| Formula | Space group | Theory | Elastic tensor component C13 [GPa] | Elastic tensor component C33 [GPa] | Elastic tensor component C44 [GPa] | Voigt-Reuss-Hill Poisson ratio ν_VRH | Speed of sound (longitudinal, polycrystalline) [km/s] | Polycrystalline transverse sound velocity [km/s] |
|---|---|---|---|---|---|---|---|---|
| Li4BaBi2 | #166 | PBEsol | 9.15 | 59.97 | 16.07 | 0.192 | 3.221 | 1.990 |